First-principles data

## Ge(C₆H₄O₂)(OH)₄²⁻ ion in water solution, octahedral, singlet, ligand bound by 2 phenolic O; ligand, in any protonation state: catecholate
B3LYP-D4/C-PCM with no outer waters results
bond length from Ge to the ligand's phenolic O: 1.967 Å
shortest bond length from Ge to hydroxide: 1.892 Å
longest bond length from Ge to hydroxide: 1.907 Å